Simulation summary

Task: estimate the rev-vdW-DF2 result for BH2 on acac-precovered Ir(111) (3.1 acac/nm²) (1.61 nm² cell, acac: acetylacetonate) (remark: the layer rearranges into a lower form than its reference; an adsorbed state may be short-lived; the layer has a lower arrangement that the search missed; the search may have missed a lower arrangement of the layer).
Answer: Bader charge on the adsorbate (net) 0.13 e, change in work function due to adsorption -0.11 eV and harmonic ν_max of the adsorbate 2507 cm⁻¹